Simulation summary

## ordered NbWS1.5Se2.5 [P3m1], substitutional Cl on the Se site (ClSe) (site 3 of 5), doped with 6.67% chlorine
DFT-LDA results
remark: doubtful
DOS near E_F (about ±0.4 eV): 0.340 states/eV per atom

## Bi2SbAsS3Te3, 2D slab
HSE results
theoretical energy band gap: 1.21 eV

## MgIn3 [I4/mmm]
GGA-PBEsol results
DOS near E_F (about ±0.2 eV): 0.436 states/eV per atom
average v_F: 12.16 10⁵ m/s

## CrTaN2 [Cm]
PET-OMat-S (machine-learned potential) results
remark: not the ground state
V/N: 11.4 Å³/atom

## zinc blende Si0.5Ge0.5, neutral Si vacancy (VSi), supercell size: 54 atoms, chemical potential limit: Ge-rich
r2SCAN+rVV10 results
remark: doubtful
energy of formation: 2.58 eV

## strontium chromium nitride (Sr3CrN3) [P6_3/m], (0001) surface plane, 5.3 Å thick layer
GGA-PBE results
remark: doubtful
surface energy σ: 0.59 J/m²

## In3Al3P4As2 [Cm]
revTPSS results
theoretical largest energy gap near the Fermi level: 1.566 eV
theoretical energy gap between occupied and unoccupied states: 1.566 eV

## TiBrCl(100) [P4/nmm], 6.9 Å thick layer
GGA-PBEsol results
electron affinity (EA): 3.60 eV